## interstitial H in amorphous In-Ga-Zn-O with an In:Ga:Zn atomic ratio of 4:1:1, defect charge -1, H bridging two In at 1.78 and 2.43 Å, H to nearest O 2.44 Å
r2SCAN meta-GGA results
remark: a learned potential made the glass; this method's wavenumbers just missed their lab check
highest harmonic vibrational frequency of H: 1601 1/cm
net atomic charge of H from Bader analysis: -0.42 e

## V_O filled by one H in amorphous Sn-Zn-O, Sn:Zn = 1:2, q = +1, d(H–Zn) = 1.74 Å, d(H–Sn) = 1.87 Å, d_min(H···O) = 2.64 Å
r2SCAN meta-GGA results
remark: a learned potential made the glass; this method's wavenumbers just missed their lab check
highest harmonic vibrational frequency of H: 1339 1/cm
net atomic charge of H from Bader analysis: -0.40 e